Simulation summary

- Ir(C₂H₄)₂(acac) on Ir(211) with 7.7 O atoms nm⁻² preadsorbed, 1.82 nm² cell, acac: acetylacetonate: rev-vdW-DF2 shortest bond between an Ir atom of the adsorbate and an Ir atom of the surface 2.70 Å, longest Ir–C bond in the adsorbed species 2.21 Å, longest C-C bond length in the adsorbate 1.50 Å, longest Ir–O bond in the adsorbed species 2.13 Å, longest C–O bond in the adsorbed species 1.30 Å